Crystal; Symmetry; Case; Functional; Formation enthalpy [eV]
alpha-cristobalite silicon dioxide; -; neutral Heᵢ defect, 24-atom simulation cell, Si-rich chemical potentials; MACE-MPA-0+D3(BJ) (machine-learned potential); 0.17
2H-GaCuO₂; -; neutral V_O defect, 32-atom cell, μ_i = μ_i(pure element); PBE; 4.36
AgSnSe2; R-3m; neutral B interstitial, 28-atom cell, from the pure elements; SevenNet-l3i5 (machine-learned potential); 1.05
tantalum(V) oxide; Pbam; neutral Taᵢ defect, 28-atom simulation cell, O-rich chemical potentials; MACE-MPA-0 (machine-learned potential); 13.02